Computed values

Within HISS, Pd3TeSe3 in Cm is found to have a density of states within about 0.4 eV of the Fermi energy of 0.326 states/eV per atom and an enthalpy of mixing ΔH_mix from the C2/m end members Pd3Te4 and Pd3Se4 of 6.290 meV/atom.